DFT results

Formula; System; Theory; Remark; O 1s core-level shift relative to the same site in the perfect crystal [eV]; O 1s core-level shift with respect to the site-averaged pristine bulk value [eV]
monoclinic HfO2; Au_Hf, charge -3, atom: O with 3 Hf at 2.04 to 2.15 Å, 2.4 Å from the defect; HSE06 ΔSCF on r2SCAN geometries; such values missed their lab check; -1.42; -1.16